Calculated properties

Task: estimate the PET-OMat-S (machine-learned potential) result for the D019 Mg0.25Cd0.75 (0001) surface (5.0 Å film).
Answer: surface energy per unit area 0.38 J m-2

Q: What does DFT (PBEsol) give for the ZrSiC2 (11-20) surface [R3m, No. 160] (6.6 Å film)?
A: The surface energy per unit area is 1.54 J m-2.

Q: What does RPBE give for the Ge3SSeTe (010) surface [Cm, No. 8] (8.0 Å film) (remark: doubtful: it includes the strain energy of another functional's geometry)?
A: The surface energy per unit area is 0.06 J m-2.

Q: What does PET-OMat-S (machine-learned potential) give for the CoNiSi2As2 (11-20) surface [R3m, No. 160] (8.2 Å film)?
A: The surface energy per unit area is 0.76 J m-2.